non-crystalline In-Zn oxide of metal composition In:Zn = 1:2, In atom (with a share of the trapped electrons; neighbours O at 2.08, 2.14 and 2.24 Å; nearest metal Zn at 2.46 Å; 3.08 Å from the defect) at an O vacancy holding one H (charge -1; as H on metal; the missing O was bonded to 3 Zn; nearest metals Zn at 1.7 Å, Zn at 1.7 Å, Zn at 2.8 Å, Zn at 3.1 Å and In at 3.1 Å); LAK ΔSCF on r2SCAN geometries (remark: not checked against measurements; a learned potential made the glass; it may ionize in a larger cell; metals trap two of the electrons, and in HSE06 such forms are almost never as stable as charge +1; includes a lasting rearrangement of the glass; without the cell's charged background, about 0.2 eV higher per unit of positive charge); XPS chemical shift ΔE<sub>b</sub> of the In 3d level relative to its mean in the defect-free film: -0.69 eV
HfN (Fm-3m), Sn on N's site; RPBE on r2SCAN geometries (remark: not checked against measurements); dissolution energy of Sn with bulk Sn and N<sub>2</sub> as reference states: 9.85 eV
Cl dopant at the O site of amorphous In-Ga-O with cation ratio In:Ga = 1:2, in place of an O atom that had two Ga neighbors at 1.84 and 1.88 Å and one In neighbor at 2.17 Å; HISS (remark: a learned potential made the glass; not checked against measurements; one site in one model; may include the glass's own relaxation); Fermi level, counted upwards from the conduction band minimum, at which the ion takes two electrons and parts into a neutral O vacancy and a distant ion (charge +1): 0.41 eV
cubic scandium(III) oxide, hydrogen interstitial migration, path: the lowest for long-range travel, charge -1; r2SCAN (remark: a rival form or path lies close; not checked against measurements); pressure derivative of the migration barrier, dE_m/dP: 1.4 Å³; minimum ∂E<sub>m</sub>/∂ε<sub>biax</sub> over orientations, (001) plane, tensile strain positive: -48 meV/%; dE_m/dε for in-plane biaxial strain, (001) plane (ε > 0 in tension, max. over orientations): 37 meV/%; min. dE_m/dε over orientations (uniaxial stress ∥ [110], tensile ε > 0): -64 meV/%; upper limit over orientations of the slope of hopping barrier versus tensile strain, uniaxial loading along [110]: 40 meV/%
Ge-H bond oxidation by H<sub>2</sub>O<sub>2</sub> with HCl in aqueous solution, GeH<sub>2</sub>(GeH<sub>3</sub>)-H cluster model of germanium, 3 extra waters included explicitly, relative to the preassociated etchant at 1 M, single-step oxidation path; ωB97M-V/C-PCM//B3LYP-D4 (remark: this method missed its lab check); free energy of the pre-reaction complex with respect to the isolated reactants at 25 °C: 39.3 kJ mol⁻¹; ΔG<sub>PC</sub> relative to isolated reactants (T = 25 °C): -343.5 kJ mol⁻¹
amorphous phase of In-Ga-Zn-O with 2:1:3 cation stoichiometry, sample 5, generated by quenching, no defect introduced; HSE06 ΔSCF on r2SCAN geometries (remark: such values missed their lab check; a learned potential made the glass); change in the average core-level separation E<sub>b</sub>(O 1s) − E<sub>b</sub>(In 3d) compared with the In<sub>2</sub>O<sub>3</sub> crystal: 0.10 eV; Δ[E<sub>B</sub>(O 1s) − E<sub>B</sub>(Ga 2p)] (mean binding energies, relative to crystalline β-Ga<sub>2</sub>O<sub>3</sub>): -0.24 eV; change in the average core-level separation E<sub>b</sub>(O 1s) − E<sub>b</sub>(Zn 2p) compared with the ZnO crystal: -0.34 eV
aqueous cleavage of the Si-O bond of Si(OSi(OH)3)2(OH)-OSi(OH)3 (a cluster model of SiO2) by water (helped by H3PO4), associative pathway, 3 additional explicit waters, etchant concentration 1 mol/L; LC-ωPBE-D3(BJ)/SMD//B3LYP-D4 (remark: this method missed its lab check; in ωB97M-V/SMD it lies below a neighboring minimum, so is no barrier from that side); TS2 free energy referenced to the free reactants (H-transfer step, T = 25 °C): 57.2 kJ mol⁻¹
hafnium zirconate (Pc), nitrogen at an interstitial site (N<sub>i</sub>), total magnetization (μB): 1 for q = +2, 0 for q = +1, metastable minimum for q = +1; HISS (remark: such values missed their lab check); E<sub>em</sub> for electron capture at q = +2 (vertical, if radiative): 2.44 eV; Franck-Condon photoionization energy for electron release from charge +1: 6.03 eV
amorphous HfO<sub>2</sub> film on amorphous InGaZn<sub>4</sub>O<sub>7</sub>, O atom (bonded to 1 H at 0.97 Å and 2 Hf at 2.24 to 2.31 Å; bonded to the added H; 0.3 Å into the amorphous HfO2 from the interface) at an O vacancy with added 2 H (charge +4; 0.5 Å into the amorphous InGaZn4O7 from the interface) in a stack; HSE06 ΔSCF (remark: atoms' shifts narrowly missed their lab check; one small model of the interface; includes a wider rearrangement of the stack; an unsure alignment; atoms move off their sites; the passivant doesn't stay bonded at the defect; the defect has rebonded away from its first site); O 1s CLS vs. the same atom with the defect absent: 2.26 eV
amorphous SiO<sub>2</sub> with a surface OH density of 4.1 nm⁻², band of the Si-O stretch of OH bonded to Si (mixed with the motion of the slab's own bonds; the 2nd highest in wavenumber of 3 such; 2 modes per cell) at the reacting site after the step O-H* + HfCl4 → O-HfCl3* + HCl, cell area 1.5 nm²; rev-vdW-DF2 (remark: such values missed their lab check in r2SCAN+rVV10; one small patch, and a learned potential made the glass; the product may have lower forms); harmonic band position averaged over modes with intensities as weights: 944 1/cm
OH on a fluorinated monoclinic ZrO<sub>2</sub>(001) slab with 7.5 F in bridging sites per nm², molecular adsorption, coverage 0.93 nm⁻²; RPBE-D3//r2SCAN+rVV10 (remark: not checked against measurements); E<sub>ad</sub> (negative values indicate attraction to the surface): -1.08 eV
amorphous In-Ga-Zn oxide (In:Ga:Zn = 2:3:1), O atom (bonded to 2 In and 1 Ga; 3.97 Å from the defect) at an O vacancy (charge 0; the missing O was bonded to 2 In and 2 Ga; nearest metals In at 1.9 Å, Ga at 1.9 Å, Ga at 2.4 Å, In at 2.4 Å and In at 3.6 Å); HSE06 on r2SCAN geometries (remark: such values missed their lab check; a learned potential made the glass); nuclear quadrupole coupling constant C_Q of ¹⁷O: 4.06 MHz